Simulation summary

near-interface V_Si in the Si(001)/SiO2 system, interface model 3, 0.6 Å on the Si side of interface 2, site with 2 O and 2 Si bonded neighbours
functional: HSE06
remark: one site in one model; shallow levels aren't counted; includes a wider rearrangement of the stack
stable charge state at the Si VBM: 1 e
equilibrium charge state at EF = EC in Si: 0.00 e

Si vacancy near the Si4O5N2/Si(001) interface, depth 1.8 Å in Si (interface 2), site coordinated by 4 Si
functional: r2SCAN
remark: one site in one model; shallow levels aren't counted; includes a wider rearrangement of the stack
stable charge state at the Si VBM: 0.00 e
equilibrium charge state at EF = EC in Si: -1 e

near-interface dangling-bond defect on a Si atom bonded to two other Si atoms and one O, in Al-doped HfO2/SiO2 on (001) silicon, 0.5 Å above the lower Si(001)/SiO2 interface, in the Si, interface 4
functional: HSE06
remark: one site in one model; shallow levels aren't counted
stable charge state at the Si VBM: 1 e
equilibrium charge state at EF = EC in Si: 0.00 e

V_N defect in the interface region of Si3N4 on Si(001), z = 2.4 Å into a-Si3N4 (z = 0 at interface 1), bonding neighbors: 3 Si
functional: r2SCAN
remark: one site in one model; shallow levels aren't counted; includes a wider rearrangement of the stack
stable charge state at the Si VBM: 1 e
equilibrium charge state at EF = EC in Si: -1 e